DFT-PBEsol gives the tantalum tungsten carbide TaWC2 in P4/mmm, no. 123 ((001) biaxial strain, ε = +1.5%) a mean atomic volume of 10.9 Å³/atom.